Computed values

* (001) H5 Li2 Ni2 surface (P4/mmm, tetragonal): DFT-r2SCAN ΔE_ads of undissociated H2 at the r²SCAN level -0.40 eV
* Sr2CdIrO6 (P21/c): DFT-r2SCAN volumetric mass density 7.05 g/cm^3, ΔE vs. competing phases -28 meV/atom, atomization energy per atom 4.82 eV/atom